Calculated properties

Compound; Case; Theory; Remark; Result
one added water molecule (whole or as two hydroxyls) in amorphous InGaZnO4 (cooled at 3 K/ps); at a site beside a void where it rests at charge 0 as a whole molecule, with O bonded to Zn at 2.08 Å, Fermi level at the conduction band minimum, against water vapour; HSE06 (relaxed in HSE06); "a learned potential made the glass; not checked against measurements, and a related check on crystals missed; without dispersion; one site in one model"; E^f (q = 0) -0.12 eV
Ru(CCHCHCHCH)(CH3)(CO)2 (with cyclic CCHCHCHCH) adsorbed on the Ru(0001) slab; -; optB88-vdW//rev-vdW-DF2; the same calculation in rev-vdW-DF2 missed its lab check; E_form using solid Ru and CH4, H2O and H2 gases as references 6.84 eV
adsorbed acetylacetonato complex MoO(acac) on Mo(111); acac: acetylacetonate; r2SCAN+rVV10//rev-vdW-DF2; the same calculation in rev-vdW-DF2 missed its lab check; E_form using solid Mo and CH4, H2O and H2 gases as references 1.24 eV
CHCHCCCH2CHC on Ir(111); -; r2SCAN+rVV10//rev-vdW-DF2; the same calculation in rev-vdW-DF2 missed its lab check; formation energy (reference species: CH4(g), H2(g)) 6.70 eV
cyclo-CCCHCHCHCH adsorbed on Rh(211); -; rev-vdW-DF2; this method missed its lab check; formation energy (reference species: CH4(g), H2(g)) 5.30 eV